First-principles data

Q: What does r2SCAN give for TlNi2Se2 (#139)?
A: The centroid of the occupied Se 4p PDOS (EF = 0) is -4.18 eV.

Q: What does r2SCAN give for Fe2Ni3Ir5 (#12)?
A: The highest spin moment in any atom-centred sphere is 3.19 Bohr magnetons.

Task: estimate the r2SCAN result for the 99Ru Mössbauer effect in SrTiRuO6 (#3).
Answer: mean isomer shift δ with respect to metallic ruthenium 0.29 mm/s

Task: estimate the r2SCAN result for Ti3Pd2Sn3 (#189).
Answer: absolute value of eQV_zz/h at the palladium nucleus 29.0 MHz, highest Pd NQR frequency 8.64 MHz, Vzz at the Sn nucleus -14.6 ×10²¹ V/m² and asymmetry parameter of the electric field gradient at Sn 0.11

Task: estimate the r2SCAN result for TaNiPd2 (#139).
Answer: dNN(Pd–Pd) 2.68 angstrom and nearest-neighbour bond length d(Ta–Ni) 2.68 angstrom

Task: estimate the r2SCAN+U result for Ca2BiFeO6 (#12).
Answer: mean Ca Bader volume 12.1 Å^3, mean Bi Bader volume 12.2 Å^3, mean Fe Bader volume 7.4 Å^3 and mean O Bader volume 13.5 Å^3

Q: What does HSE06 give for Y5Bi4Sb (#87)?
A: The bandgap calculated with spin–orbit coupling (SOC) is 0.00 eV.

Task: estimate the r2SCAN result for CaCoBN (P4/nmm).
Answer: bare intraband plasma frequency ħω_p 2.47 eV, minimum Drude plasma frequency over polarization directions 0.35 eV, lowest plasmon energy ħω_pl 13.52 eV, solar energy absorption of an opaque layer 56 %, light transmittance τv of a 10 nm layer 43 % and width of the hyperbolic frequency range 0.39 eV